{"formula": "RbLi2CrO4", "sg": "I-42m", "case": "spins ferromagnetic", "xc": "vdW-DF-cx", "remark": "doubtful: it includes the strain energy of another functional's geometry", "formation energy from the elements [eV atom⁻¹]": -2.20}
{"formula": "Au4Cu2Li3", "sg": "C2/m", "xc": "GGA-PBEsol", "formation energy from the elements [eV atom⁻¹]": -0.31}